Computed values

[rev-vdW-DF2] MoP adsorbed on Mo/N-terminated β-Mo2N(001): smallest bond length between Mo of the adsorbate and N of the surface = 1.98 Å, shortest bond between an Mo atom of the adsorbate and an Mo atom of the surface = 2.31 Å, smallest bond length between P of the adsorbate and Mo of the surface = 2.53 Å, Mo–P bond length in the adsorbate = 2.41 Å